Calculated properties

We ran r2SCAN-L on TaTi2Fe (Ama2) (remark: doubtful: it includes the strain energy of another functional's geometry) and found that its mixing energy relative to Ta3Fe and Ti3Fe in the Pm-3n structure is -14.05 meV/atom.